Task: estimate the r2SCAN result for BeGa$_2$GeN$_4$ (space group Pc).
Answer: net moment 0.0 μB per atom

Q: What does r²SCAN+U give for LiMn2FeO4 (space group I-42m)?
A: The net moment is 0.6 μB per atom.

Task: estimate the r²SCAN+rVV10 result for AlO(NO$_3$) (space group I$\bar{4}$).
Answer: net moment 0.0 μB per atom

Q: What does r2SCAN give for Hf$_2$TiNbGa$_2$ (space group Pmc2$_1$)?
A: The net moment is 0.0 μB per atom.

Task: estimate the r2SCAN result for InZr$_3$N$_5$ (space group Cmc2$_1$).
Answer: net moment 0.0 μB per atom

Task: estimate the r²SCAN+rVV10 result for SbI$_2$Cl (space group P$\bar{1}$).
Answer: net moment 0.0 μB per atom

Task: estimate the r2SCAN result for Ag$_2$GaAlO$_4$ (space group Pbcn).
Answer: net moment 0.0 μB per atom

Q: What does r²SCAN+rVV10 give for SnOS (space group Pnma)?
A: The net moment is 0.0 μB per atom.

Task: estimate the r2SCAN result for Ca$_3$Sb (space group Cmcm) (remark: the magnetic order is undecided).
Answer: net moment 0.0 μB per atom

Q: What does r2SCAN give for SrLa$_2$O$_4$ (space group I4/mmm)?
A: The net moment is 0.0 μB per atom.

Q: What does r2SCAN give for LiHgPb2 (space group Pmma)?
A: The net moment is 0.0 μB per atom.

Task: estimate the r2SCAN result for WReN2 (space group P-3m1).
Answer: net moment 0.0 μB per atom

Task: estimate the r²SCAN+rVV10 result for LiZn2FeTe4 (space group I-42m).
Answer: net moment 0.0 μB per atom

Q: What does r2SCAN give for CaTiRhAgBi$_3$ (space group P2$_1$/m) (remark: the magnetic order is undecided)?
A: The net moment is 0.1 μB per atom.

Task: estimate the r2SCAN result for RaBa4SrIn4NOF25 (space group Pm).
Answer: net moment 0.0 μB per atom

Q: What does HSE06 give for K$_8$Sr$_2$Re$_3$O$_{12}$(AsO$_4$)$_3$ (space group P3)?
A: The net moment is 0.0 μB per atom.